Q: What does r²SCAN give for an O atom (bonded to 1 In and 3 Zn; 2.57 Å from the defect) at an O vacancy (charge +2; the missing O was bonded to 2 In, 1 Ga and 1 Zn; nearest metals Zn at 2.3 Å, Ga at 2.3 Å, In at 2.4 Å, In at 2.4 Å and Zn at 3.7 Å) in a-InGaZnO₄ (cooling rate 3 K/ps) (remark: not checked against measurements; a learned potential made the glass; without the cell's charged background, about 0.2 eV higher per unit of positive charge; with the core hole its sign may differ)?
A: The ΔEB(O 1s, initial state) with respect to the pristine-film O average is 0.21 eV and the initial-state ΔBE(O 1s) vs. the same atom without the defect is 0.46 eV.

Q: What does r²SCAN give for an O atom (neighbours Ga at 1.83 Å (which has 4 O), Ga at 1.87 Å (4 O), Zn at 2.00 Å (4 O)) in amorphous Ga-Zn-O with Ga:Zn = 2:1 (defect-free, quenched sample 5) (remark: not checked against measurements; a learned potential made the glass)?
A: The ΔEB(O 1s, initial state) with respect to the pristine-film O average is 0.16 eV.

Q: What does r²SCAN give for an O atom (bonded to 1 In and 2 Ga; 3.60 Å from the defect) at interstitial H (charge -1; as H on metal; nearest metals In at 1.8 Å, Ga at 2.9 Å, Ga at 3.0 Å, Ga at 3.2 Å and Ga at 3.3 Å) in amorphous In-Ga oxide (In:Ga = 1:1) (remark: not checked against measurements; a learned potential made the glass; usually not the lowest form at this charge; without the cell's charged background, about 0.2 eV higher per unit of positive charge; with the core hole its sign may differ)?
A: The ΔEB(O 1s, initial state) with respect to the pristine-film O average is 0.27 eV and the initial-state ΔBE(O 1s) vs. the same atom without the defect is -0.03 eV.

Task: estimate the r²SCAN result for an O atom (bonded to 1 In, 1 Ga and 1 Zn; 2.82 Å from the defect) at an O vacancy (charge 0; the missing O was bonded to 3 Ga; nearest metals Ga at 1.4 Å, Ga at 1.7 Å, Ga at 2.4 Å, Ga at 3.5 Å and In at 3.6 Å) in amorphous In-Ga-Zn oxide (In:Ga:Zn = 1:4:1) (remark: not checked against measurements; a learned potential made the glass; with the core hole its sign may differ).
Answer: ΔEB(O 1s, initial state) with respect to the pristine-film O average -0.22 eV and initial-state ΔBE(O 1s) vs. the same atom without the defect 0.32 eV

Q: What does r²SCAN give for an O atom (bonded to 4 In; 3.28 Å from the defect) at an O vacancy with one H 4.3 Å away (charge -1; as H on metal; the missing O was bonded to 2 In and 1 Ga; the metals nearest to the vacant site are In at 1.8 Å, In at 2.0 Å, In at 2.2 Å, In at 2.3 Å and In at 3.8 Å) in amorphous In-Ga-O with In:Ga = 2:1 (remark: not checked against measurements; a learned potential made the glass; it may ionize in a larger cell; metals trap two of the electrons, and in HSE06 such forms are almost never as stable as charge +1; without the cell's charged background, about 0.2 eV higher per unit of positive charge; with the core hole its sign may differ)?
A: The ΔEB(O 1s, initial state) with respect to the pristine-film O average is 0.49 eV and the initial-state ΔBE(O 1s) vs. the same atom without the defect is 0.03 eV.

Q: What does r²SCAN give for an O atom (bonded to 2 In and 1 Zn; 3.77 Å from the defect) at an O vacancy holding two H (charge +2; as one H on metal and a hydroxyl; the missing O was bonded to 2 In and 1 Ga; nearest metals Ga at 1.8 Å, In at 2.0 Å, In at 2.3 Å, In at 3.2 Å and In at 3.5 Å) in amorphous InGaZnO_x (In/Ga/Zn molar ratio 10/1/1) (remark: not checked against measurements; a learned potential made the glass; without the cell's charged background, about 0.2 eV higher per unit of positive charge; with the core hole its sign may differ)?
A: The ΔEB(O 1s, initial state) with respect to the pristine-film O average is -0.53 eV and the initial-state ΔBE(O 1s) vs. the same atom without the defect is 0.13 eV.

Task: estimate the r²SCAN result for an O atom (bonded to 1 In, 1 Ga and 1 Zn; 3.33 Å from the defect) at an O vacancy holding one H (charge -1; as H on metal; the missing O was bonded to 2 In, 1 Ga and 1 Zn; nearest metals Zn at 2.0 Å, In at 2.2 Å, In at 2.3 Å, Ga at 2.5 Å and Ga at 3.3 Å) in amorphous InGaZnO_x (In/Ga/Zn molar ratio 4/1/1) (remark: not checked against measurements; a learned potential made the glass; it may ionize in a larger cell; metals trap two of the electrons, and in HSE06 such forms are almost never as stable as charge +1; without the cell's charged background, about 0.2 eV higher per unit of positive charge; with the core hole its sign may differ).
Answer: ΔEB(O 1s, initial state) with respect to the pristine-film O average -0.21 eV and initial-state ΔBE(O 1s) vs. the same atom without the defect -0.02 eV

Task: estimate the r²SCAN result for an O atom (bonded to 4 In; 3.84 Å from the defect) at interstitial H (charge -1; as H on metal; nearest metals In at 1.8 Å, In at 1.9 Å, In at 2.1 Å, Zn at 3.1 Å and In at 3.4 Å) in amorphous In-Zn-O with In:Zn = 5:1 (remark: not checked against measurements; a learned potential made the glass; the structure isn't a minimum in HSE06; usually not the lowest form at this charge; without the cell's charged background, about 0.2 eV higher per unit of positive charge; with the core hole its sign may differ).
Answer: ΔEB(O 1s, initial state) with respect to the pristine-film O average -0.30 eV and initial-state ΔBE(O 1s) vs. the same atom without the defect -0.05 eV

Task: estimate the r²SCAN result for an O atom (bonded to 3 Ga; 3.02 Å from the defect) at an O vacancy (charge +2; the missing O was bonded to 1 In, 1 Ga and 2 Zn; nearest metals Ga at 1.9 Å, Zn at 2.3 Å, Zn at 2.3 Å, In at 2.8 Å and Zn at 3.4 Å) in amorphous In-Ga-Zn oxide (In:Ga:Zn = 1:3:2) (remark: not checked against measurements; a learned potential made the glass; without the cell's charged background, about 0.2 eV higher per unit of positive charge; with the core hole its sign may differ).
Answer: ΔEB(O 1s, initial state) with respect to the pristine-film O average 0.76 eV and initial-state ΔBE(O 1s) vs. the same atom without the defect -0.27 eV

Q: What does r²SCAN give for an O atom (bonded to 3 Zn; to 1 In and 3 Zn without the defect; 3.26 Å from the defect) at an O vacancy holding one H (charge +1; as H on metal; the missing O was bonded to 1 Ga and 3 Zn; nearest metals Zn at 1.8 Å, Zn at 1.8 Å, Zn at 2.2 Å, Ga at 2.7 Å and Zn at 3.3 Å) in amorphous InGaZnO_x (In/Ga/Zn molar ratio 1/1/2) (remark: not checked against measurements; a learned potential made the glass; without the cell's charged background, about 0.2 eV higher per unit of positive charge; with the core hole its sign may differ)?
A: The ΔEB(O 1s, initial state) with respect to the pristine-film O average is -0.42 eV and the initial-state ΔBE(O 1s) vs. the same atom without the defect is -0.14 eV.

Task: estimate the r²SCAN result for an O atom (bonded to 4 Zn; 3.97 Å from the defect) at interstitial H (charge -1; as a hydroxyl; nearest metals Zn at 2.4 Å, Zn at 2.4 Å, Zn at 2.4 Å, Zn at 2.6 Å and Zn at 2.7 Å) in amorphous In-Zn-O with In:Zn = 1:5 (remark: not checked against measurements; a learned potential made the glass; metals trap two of the electrons, and in HSE06 such forms are almost never as stable as charge +1; includes a lasting rearrangement of the glass; without the cell's charged background, about 0.2 eV higher per unit of positive charge; with the core hole its sign may differ).
Answer: ΔEB(O 1s, initial state) with respect to the pristine-film O average 0.45 eV and initial-state ΔBE(O 1s) vs. the same atom without the defect 0.20 eV

Q: What does r²SCAN give for an O atom (bonded to 1 In and 3 Zn; 3.12 Å from the defect) at an O vacancy with one H 4.2 Å away (charge -1; as H on metal; the missing O was bonded to 1 Ga and 3 Zn; the metals nearest to the vacant site are Zn at 1.4 Å, Zn at 1.4 Å, Zn at 1.6 Å, Zn at 3.4 Å and Zn at 3.4 Å) in amorphous InGaZnO_x (In/Ga/Zn molar ratio 1/3/6) (remark: not checked against measurements; a learned potential made the glass; metals trap two of the electrons, and in HSE06 such forms are almost never as stable as charge +1; without the cell's charged background, about 0.2 eV higher per unit of positive charge; with the core hole its sign may differ)?
A: The ΔEB(O 1s, initial state) with respect to the pristine-film O average is -0.03 eV and the initial-state ΔBE(O 1s) vs. the same atom without the defect is -0.07 eV.

Q: What does r²SCAN give for an O atom (bonded to 2 In and 1 Zn; 1.65 Å from the defect) at interstitial H (charge +1; as a hydroxyl; nearest metals Zn at 2.2 Å, Zn at 2.5 Å, In at 2.6 Å, In at 2.6 Å and In at 2.8 Å) in amorphous In-Zn-O with In:Zn = 1:2 (remark: not checked against measurements; a learned potential made the glass; without the cell's charged background, about 0.2 eV higher per unit of positive charge; with the core hole its sign may differ)?
A: The ΔEB(O 1s, initial state) with respect to the pristine-film O average is -0.38 eV and the initial-state ΔBE(O 1s) vs. the same atom without the defect is 0.33 eV.

Task: estimate the r²SCAN result for an O atom (bonded to 1 In and 3 Ga; 2.77 Å from the defect) at an O vacancy with two H 3.9 and 4.1 Å away (charge 0; as two H on metals; the missing O was bonded to 3 Ga; the metals nearest to the vacant site are Ga at 2.1 Å, Ga at 2.1 Å, Ga at 2.8 Å, Ga at 2.9 Å and Ga at 2.9 Å) in amorphous In-Ga-O with In:Ga = 1:5 (remark: not checked against measurements; a learned potential made the glass; includes a lasting rearrangement of the glass; with the core hole its sign may differ).
Answer: ΔEB(O 1s, initial state) with respect to the pristine-film O average 0.21 eV and initial-state ΔBE(O 1s) vs. the same atom without the defect -0.20 eV

Q: What does r²SCAN give for an O atom (bonded to 3 Ga; 2.99 Å from the defect) at an O vacancy holding one H (charge -1; as H on metal; the missing O was bonded to 2 In and 1 Ga; nearest metals Ga at 1.7 Å, In at 1.8 Å, In at 2.2 Å, Ga at 3.1 Å and Ga at 3.4 Å) in amorphous InGaZnO_x (In/Ga/Zn molar ratio 3/2/1) (remark: not checked against measurements; a learned potential made the glass; it may ionize in a larger cell; metals trap two of the electrons, and in HSE06 such forms are almost never as stable as charge +1; without the cell's charged background, about 0.2 eV higher per unit of positive charge; with the core hole its sign may differ)?
A: The ΔEB(O 1s, initial state) with respect to the pristine-film O average is 0.07 eV and the initial-state ΔBE(O 1s) vs. the same atom without the defect is -0.26 eV.

Task: estimate the r²SCAN result for an O atom (bonded to 2 In and 1 Zn; 3.10 Å from the defect) at interstitial H (charge +1; as a hydroxyl; nearest metals In at 2.6 Å, In at 2.7 Å, In at 3.0 Å, In at 3.1 Å and In at 3.1 Å) in amorphous In-Zn oxide (In:Zn = 2:1) (remark: not checked against measurements; a learned potential made the glass; includes a lasting rearrangement of the glass; without the cell's charged background, about 0.2 eV higher per unit of positive charge; with the core hole its sign may differ).
Answer: ΔEB(O 1s, initial state) with respect to the pristine-film O average -0.19 eV and initial-state ΔBE(O 1s) vs. the same atom without the defect -0.05 eV

Q: What does r²SCAN give for an O atom (bonded to 1 Ga and 2 Zn; to 1 Ga and 3 Zn without the defect; 2.85 Å from the defect) at interstitial H (charge -1; as H on metal; nearest metals Zn at 1.7 Å, Zn at 1.8 Å, Zn at 2.3 Å, Zn at 2.4 Å and Zn at 2.7 Å) in amorphous Ga-Zn oxide (Ga:Zn = 1:1) (remark: not checked against measurements; a learned potential made the glass; usually not the lowest form at this charge; includes a lasting rearrangement of the glass; without the cell's charged background, about 0.2 eV higher per unit of positive charge; with the core hole its sign may differ)?
A: The ΔEB(O 1s, initial state) with respect to the pristine-film O average is -0.55 eV and the initial-state ΔBE(O 1s) vs. the same atom without the defect is -0.47 eV.

Q: What does r²SCAN give for an O atom (neighbours Zn at 1.89 Å (which has 3 O), Zn at 2.06 Å (4 O), Zn at 2.06 Å (4 O), In at 2.25 Å (5 O); 1.57 Å from the defect) at an O vacancy (charge +2; the missing O was bonded to 1 In and 3 Zn; nearest metals Zn at 2.1 Å, Zn at 2.1 Å, In at 2.5 Å, Zn at 2.8 Å and In at 3.3 Å) in amorphous In-Zn-O with In:Zn = 1:3 (remark: not checked against measurements; a learned potential made the glass; without the cell's charged background, about 0.2 eV higher per unit of positive charge; with the core hole its sign may differ)?
A: The ΔEB(O 1s, initial state) with respect to the pristine-film O average is 1.23 eV and the initial-state ΔBE(O 1s) vs. the same atom without the defect is 1.03 eV.

Q: What does r²SCAN give for an O atom (bonded to 1 In and 2 Ga; 2.79 Å from the defect) at an O vacancy (charge +2; the missing O was bonded to 1 In and 2 Ga; nearest metals Ga at 1.8 Å, In at 2.1 Å, Ga at 2.6 Å, Ga at 3.2 Å and In at 3.3 Å) in amorphous In-Ga oxide (In:Ga = 1:2) (remark: not checked against measurements; a learned potential made the glass; includes a lasting rearrangement of the glass; without the cell's charged background, about 0.2 eV higher per unit of positive charge; with the core hole its sign may differ)?
A: The ΔEB(O 1s, initial state) with respect to the pristine-film O average is 0.94 eV and the initial-state ΔBE(O 1s) vs. the same atom without the defect is 0.39 eV.

Task: estimate the r²SCAN result for an O atom (neighbours Zn at 1.86 Å (which has 2 O), Zn at 1.90 Å (4 O), Zn at 2.05 Å (4 O), Zn at 2.10 Å (4 O); 2.67 Å from the defect) at an O vacancy (charge 0; the missing O was bonded to 1 Ga and 3 Zn; nearest metals Zn at 1.4 Å, Ga at 1.7 Å, Zn at 2.5 Å, Zn at 2.7 Å and Zn at 2.8 Å) in amorphous Ga-Zn-O with Ga:Zn = 1:2 (remark: not checked against measurements; a learned potential made the glass; with the core hole its sign may differ).
Answer: ΔEB(O 1s, initial state) with respect to the pristine-film O average -0.04 eV and initial-state ΔBE(O 1s) vs. the same atom without the defect 0.50 eV

Task: estimate the r²SCAN result for an O atom (bonded to 2 In and 2 Zn; 2.89 Å from the defect) at interstitial H (charge +1; as a hydroxyl; nearest metals Zn at 2.4 Å, Zn at 2.4 Å, In at 2.6 Å, Ga at 2.7 Å and In at 2.9 Å) in amorphous In-Ga-Zn oxide (In:Ga:Zn = 5:1:6) (remark: not checked against measurements; a learned potential made the glass; without the cell's charged background, about 0.2 eV higher per unit of positive charge; with the core hole its sign may differ).
Answer: ΔEB(O 1s, initial state) with respect to the pristine-film O average 0.25 eV and initial-state ΔBE(O 1s) vs. the same atom without the defect 0.02 eV

Q: What does r²SCAN give for an O atom (bonded to 1 In and 2 Ga; to 2 In and 2 Ga without the defect; 3.09 Å from the defect) at an O vacancy (charge 0; the missing O was bonded to 3 In; nearest metals In at 1.4 Å, In at 2.1 Å, In at 2.2 Å, Ga at 3.1 Å and Zn at 3.3 Å) in amorphous InGaZnO_x (In/Ga/Zn molar ratio 2/3/1) (remark: not checked against measurements; a learned potential made the glass; with the core hole its sign may differ)?
A: The ΔEB(O 1s, initial state) with respect to the pristine-film O average is 0.49 eV and the initial-state ΔBE(O 1s) vs. the same atom without the defect is -0.10 eV.

Task: estimate the r²SCAN result for an O atom (bonded to 2 In and 2 Zn; 2.82 Å from the defect) at an O vacancy holding one H (charge -1; as H on metal; the missing O was bonded to 3 In; nearest metals In at 1.9 Å, In at 2.2 Å, In at 2.2 Å, Zn at 3.5 Å and Zn at 3.5 Å) in amorphous InGaZnO_x (In/Ga/Zn molar ratio 3/1/2) (remark: not checked against measurements; a learned potential made the glass; it may ionize in a larger cell; metals trap two of the electrons, and in HSE06 such forms are almost never as stable as charge +1; includes a lasting rearrangement of the glass; without the cell's charged background, about 0.2 eV higher per unit of positive charge; with the core hole its sign may differ).
Answer: ΔEB(O 1s, initial state) with respect to the pristine-film O average 0.30 eV and initial-state ΔBE(O 1s) vs. the same atom without the defect -0.05 eV

Q: What does r²SCAN give for an O atom (bonded to 3 In and 1 Zn; 2.53 Å from the defect) at an O vacancy (charge 0; the missing O was bonded to 3 In and 1 Zn; nearest metals Zn at 1.7 Å, In at 2.0 Å, In at 2.2 Å, In at 2.8 Å and Zn at 3.0 Å) in amorphous In-Ga-Zn oxide (In:Ga:Zn = 5:1:3) (remark: not checked against measurements; a learned potential made the glass; it may ionize in a larger cell; with the core hole its sign may differ)?
A: The ΔEB(O 1s, initial state) with respect to the pristine-film O average is 0.47 eV and the initial-state ΔBE(O 1s) vs. the same atom without the defect is 0.00 eV.